First-principles data

CsCl-type TcTi, (100) facet
functional: r2SCAN
specific surface energy: 2.77 J/m^2

trigonal boron oxide (B2O3) (P3121, no. 152), spin polarisation off
functional: r2SCAN+rVV10
calculated band gap: 6.83 eV
measured: B2O3 (amorphous): optical gap = 7.2 eV (UV absorption edge)